DFT results

Within DFT (LDA), a 3-layer stack of WSe2 in AbA CaC AbA stacking (sites lettered from the bottom, anions in capitals, in an applied vertical field D/ε0, positive upward, atoms held fixed, steps are vacuum above minus below, without the applied field's own drop) (remark: not checked against measurements) is found to have an electrostatic potential step at 2 V/nm of 3372.7 mV.